Calculated properties

Formula, Symmetry, Method, Remark, V/N [A^3/atom]
CoAgSb₂, #164, HSE06, -, 20.0
TaW8, I4/mmm, r2SCAN, -, 16.2
La3Al4, Immm, r²SCAN+SOC, -, 28.2
Cu₃AgAl₃, #1, r2SCAN, -, 13.7
Bi₂Te₂Se, #8, GFN1-xTB (tight binding), -, 28.7
B3NPAs, Cm, r²SCAN+D4, -, 10.8
Rb₂Ag₂CdHgSe₄, #21, r2SCAN, -, 27.8
Zn6SnO8, Fm-3m, PBEsol, -, 10.7
Y₂Cu₂Se, #187, r2SCAN, -, 21.4
ordered Ga₀.₂Al₀.₈N, #82, PBEsol, -, 10.7
GeGaSbSe, #156, rVV10, doubtful: it relaxed to a cell whose proportions differ from the given one's by over 8%, 28.1
CoTeO₃, #62, HSE06, not the ground state, 12.1
BaSr3Ca4Bi4S2, Amm2, PET-OMAD-S (machine-learned potential), -, 33.6
Cd₄FeOTeSe₃, #1, PBEsol, -, 25.0
Ti₄Cu₅Ag, #65, HISS, doubtful, 14.7
Ti₂Pt₃Ni₃, #47, PBEsol, -, 13.1
Fe5Ge3, Im-3m, PET-OMat-S (machine-learned potential), -, 11.6
CoPt₃Al₄, #146, HSE06, -, 13.9
Hf₃GaN, #63, r2SCAN, -, 16.3
Nb₄WSi₃, #140, r2SCAN, -, 15.6
PbBi2TeSe3, P2/m, GFN1-xTB (tight binding), -, 26.9
Ge₅Sb₃, #221, r²SCAN+SOC, -, 23.0
HfZr7Si8, Cm, PET-MAD-S 1.6 (machine-learned potential), -, 17.6
HfZn₃AlGa₂, #12, r2SCAN, -, 17.7